Calculated properties

Compound & Theory & Remark & Result \\
\hline
the reaction cyclo[C(CHCH)CHCHCHCH]* → cyclo[C(CHC)CHCHCHCH]* + H* on Ru(0001) & harmonic transition-state theory on optB88-vdW//rev-vdW-DF2 & the same calculation in rev-vdW-DF2 missed its lab check on barriers & log10 of the forward rate constant in s⁻¹ (200 °C) 10.0; log10 of the forward rate constant in s⁻¹ (300 °C) 10.6; log10 of the forward rate constant in s⁻¹ (400 °C) 11.0; log10 of the backward rate constant in s⁻¹ (300 °C, per site at unit coverages) 8.1 \\
reaction Mo(CH2CHCH2)Cp(CO)2* → Mo(cyclo[CCHCHCHCH])(CH2CHCH2)(CO)2* + H* on Mo(110) & harmonic transition-state theory on optB88-vdW//rev-vdW-DF2 & the same calculation in rev-vdW-DF2 missed its lab check on barriers; it probably has a faster way to split & log10 of the forward rate constant in s⁻¹ (200 °C) 3.2; log10 of the forward rate constant in s⁻¹ (300 °C) 4.9; log10 of the forward rate constant in s⁻¹ (400 °C) 6.0; log10 of the backward rate constant in s⁻¹ (300 °C, per site at unit coverages) -3.1; log10 of the reaction probability per collision from the gas (300 °C) 0.0 \\